Calculated properties

crystal; system; theory; remark; result
gaseous OsO3; name: osmium trioxide; r2SCAN-D4//ωB97X-D3(BJ); not checked against measurements; "adiabatic ionization potential 10.89 eV; EA_v 2.04 eV; adiabatic electron affinity (AEA) 2.37 eV; negative-ion vertical detachment energy 2.62 eV"
gaseous FeCl2(CO)2; name: dicarbonyldichloroiron; PBE0-D3(BJ)//ωB97X-D3(BJ); "not checked against measurements; a ground state's spin is unsure"; adiabatic ionization potential 8.97 eV
gaseous Zr(NCO)3; name: tris(isocyanato)zirconium; ωB97M-V//ωB97X-D3(BJ); not checked against measurements; adiabatic ionization potential 7.28 eV
gaseous GaCl(NSi2H6); name: chloro(disilylamido)gallium; ωB97M-V//ωB97X-D3(BJ); not checked against measurements; adiabatic ionization potential 7.30 eV
gaseous Al(NEt2); name: (diethylamido)aluminium; CCSD(T)//ωB97X-D3(BJ); not checked against measurements; adiabatic ionization potential 7.69 eV
gaseous CrO2Me2; name: dimethyldioxochromium; B2GP-PLYP-D3(BJ)//ωB97X-D3(BJ); "not checked against measurements; the double hybrid and the other functionals disagree; spin-contaminated"; "adiabatic ionization energy (rearranged cation) 10.27 eV; negative-ion vertical detachment energy 1.96 eV"
gaseous PCl2(NEtMe); name: dichloro(ethylmethylamino)phosphine; B2GP-PLYP-D3(BJ)//ωB97X-D3(BJ); "not checked against measurements; the ion is at best metastable"; adiabatic ionization potential 8.44 eV
gaseous IrCl(PF3); name: chloro(trifluorophosphine)iridium; PBE0-D3(BJ)//ωB97X-D3(BJ); not checked against measurements; "adiabatic ionization potential 8.79 eV; EA_v 2.99 eV; adiabatic electron affinity (AEA) 3.27 eV; negative-ion vertical detachment energy 3.54 eV"
gaseous SnCl(AsH3); name: (arsine)chlorotin; ωB97M-V//ωB97X-D3(BJ); not checked against measurements; adiabatic ionization potential 6.41 eV
gaseous Co2(CO)8; name: dicobalt octacarbonyl; ωB97M-V//ωB97X-D3(BJ); "not checked against measurements; far from the other functionals; the double hybrid and the other functionals disagree; spin-contaminated"; adiabatic ionization energy (rearranged cation) 6.94 eV
gaseous C4F10; name: decafluorobutane; ωB97M-V//ωB97X-D3(BJ); -; adiabatic ionization potential 12.02 eV
gaseous Mo(tBu)Cl4; name: (tert-butyl)tetrachloromolybdenum; ωB97M-V//ωB97X-D3(BJ); not checked against measurements; AIE (cation is a loosely bound fragment complex) 6.83 eV
gaseous GaH2(NHtBu); name: (tert-butylamido)dihydridogallium; CCSD(T)//ωB97X-D3(BJ); not checked against measurements; adiabatic ionization potential 8.25 eV
gaseous TiBr2; name: titanium dibromide; r2SCAN-D4//ωB97X-D3(BJ); not checked against measurements; "adiabatic ionization potential 7.81 eV; EA_v 1.22 eV"
gaseous Mo(CO)5(N2); name: pentacarbonyl(dinitrogen)molybdenum; B2GP-PLYP-D3(BJ)//ωB97X-D3(BJ); not checked against measurements; "adiabatic ionization potential 8.32 eV; EA_v 0.29 eV; adiabatic electron affinity for forming the anion as weakly bound fragments 1.09 eV; vertical detachment energy of the anion (weakly bound fragments) 2.17 eV"
gaseous SiH3; name: silyl radical; CCSD(T)//ωB97X-D3(BJ); -; "adiabatic ionization potential 8.09 eV; adiabatic electron affinity (AEA) 1.37 eV"